{"formula": "rubidium platinum arsenide (Rb₂PtAs₂)", "sg": "Cmcm, #63", "case": "interstitial hydrogen atom (Hᵢ)", "xc": "the study of a defect (r2SCAN, against HSE06's band edges)", "ΔH_f of the defect at E_F = E_VBM + E_g/2 in its most favorable growth limit [eV]": 1.09}
{"formula": "Sr₂Ge (distrontium germanide)", "sg": "Pnma, #62", "xc": "vdW-DF-cx", "net magnetic moment μ [Bohr magnetons per atom]": 0.0}
{"formula": "bismuth gold scandium sulfide (Bi₁₆AuSc₁₅S₄₈)", "sg": "R3, #146", "xc": "r2SCAN meta-GGA", "bulk modulus [GPa]": 63}
{"formula": "HfGeTe₃", "sg": "Pnma, #62", "xc": "HSE06 hybrid DFT", "theoretical VBM–CBM gap [eV]": 0.5}
{"formula": "MnFeSn₄ intermetallic", "sg": "I422, #97", "xc": "r2SCAN meta-GGA", "bulk modulus [GPa]": 68}
{"formula": "Er₆MnBi₂ intermetallic", "sg": "P6̄2m, #189", "xc": "r2SCAN meta-GGA", "V/N [Å3/atom]": 28}
{"formula": "Ba₂Cu₂Ga intermetallic", "sg": "R3̄m, #166", "xc": "r2SCAN meta-GGA", "remark": "the magnetic order is undecided", "net magnetic moment μ [Bohr magnetons per atom]": 0.1}
{"formula": "Cd2SnGeP4", "sg": "I-4", "xc": "HSE06 hybrid DFT", "E_f [eV/atom]": -0.2}
{"formula": "lithium copper selenide (LiCuSe₂)", "sg": "Pnnm, #58", "xc": "r2SCAN+rVV10", "volumetric mass density [g/cm^3]": 5.07, "signed distance to the hull of all other phases (positive above) [meV atom⁻¹]": 40, "E_coh [eV/atom]": 3.38}
{"formula": "Ru5Si3", "sg": "Pbam", "case": "neutral Ru vacancy", "xc": "r2SCAN meta-GGA", "E_vac (least electronegative species) [eV]": 1.28, "change in total cell magnetization due to one vacancy [Bohr magnetons]": 0.00}
{"formula": "AcAlO3", "sg": "Pm-3m", "xc": "HSE06 hybrid DFT", "smallest vertical energy difference, up to 5 eV, between the electron band and the next band near the conduction band edge in HSE06 [eV]": 0.00}
{"formula": "strontium gallium nitride (Sr₃Ga₃N₅)", "sg": "P1̄, #2", "xc": "a fit to the RPA's screening (on r2SCAN's bands)", "inverse screening length μ [Å⁻¹]": 1.34}